Calculated properties

- β-Y2Si2O7, +1.5% biaxial (100) strain at constant perpendicular cell length: r2SCAN static dielectric constant 8.9
- Y-Au-Ni compound YAuNi (No. 74): r2SCAN+rVV10 calculated band gap 0.00 eV